Crystal; System; Theory; Remark; Excess specific resistance relative to the clean boundary [fΩ m²]; Specific resistance [fΩ m²]; Mean reflection coefficient for electrons [%]; Ballistic Landauer conductance per unit area [×10¹⁵ S/m²]
Zn at the Σ7 (321)[-111] symmetric tilt grain boundary in bcc Mo; substituting for Mo, 5.38 solute atoms per nm²; PBEsol + Landauer transport; "the same calculation in r2SCAN missed its lab check on pure metals' clean boundaries; may not be converged"; 0.378; 1.12; 57.9; 0.5189